Simulation summary

Task: estimate the DFT (LDA) result for SnSi3Ge4 (Amm2).
Answer: volume 22 Å³ per atom

Q: What does DFT (r2SCAN) give for HfTiSe4 (Cmmm)?
A: The lattice constant a is 8.835 Å, the lattice constant b is 8.921 Å, the lattice constant c is 3.707 Å, the density is 6.163 g/cm³ and the mean distance to the nearest neighbour is 2.557 Å.

Q: What does hybrid DFT (HSE06) give for orthorhombic CrTaO₄ (Cmmm) (biaxially strained by -1% in the (001) plane)?
A: The largest spin moment on one atom is 2.874 μB.

Q: What does WC give for Pt2GaSb (Pmn21) (+1.2% biaxial strain in the (001) plane)?
A: The volume is 18 Å³ per atom.